Computed values

TiSnSi$_{2}$O$_{8}$ (#143) / optB86b-vdW (remark: doubtful: it includes the strain energy of another functional's geometry) / excess enthalpy over a mechanical mixture of P321 TiSiO$_{4}$ and P321 SnSiO$_{4}$: 4.029 meV per atom